Simulation summary

compound	space group	functional	result
Sn3GeBr8	R-3m	r2SCAN+rVV10	average QTAIM atomic volume of Sn 23.4 Å^3; average QTAIM atomic volume of Ge 18.0 Å^3; average QTAIM atomic volume of Br 37.7 Å^3
ZrS₂I₂	#2	r2SCAN+rVV10 shifted to the HSE06 gap	zero-frequency electronic refractive index 2.43; high-frequency dielectric constant ε∞ 5.91; index of refraction n for 589 nm light 2.74; Δn(λ → ∞) 0.087; birefringence Δn at 589 nm 0.211; direct optical absorption onset E_onset at 1 μm⁻¹ 2.11 eV